According to rev-vdW-DF2, Ru(chd)(CO)3 adsorbed on Ru(0001) precovered with 7.5 CO per nm² (1.59 nm² cell, chd: 1,3-cyclohexadiene) has a net charge of the adsorbed species by Bader analysis of -1.00 e, a work-function difference between the surface with and without the adsorbate of -0.82 eV and an ω$_{max}$ of the adsorbate (harmonic) of 3102 cm^-1.